First-principles data

| Formula | Case | Method | Remark | Optical effective mass along c (undoped host with as many electrons in rigid bands) [m_e] | Optical effective mass perpendicular to c (undoped host with as many electrons in rigid bands) [m_e] |
|---|---|---|---|---|---|
| P-4m2 phase of InAlP₂ in which silicon substitutes for 12.5% of the indium atoms (1.4×10²¹ dopants per cm³) | ordered alloy, periodic array of neutral dopants, at the undoped r2SCAN lattice, no spin-orbit coupling | r2SCAN meta-GGA | the same calculation in HSE06 missed its lab check | 0.370 | 0.497 |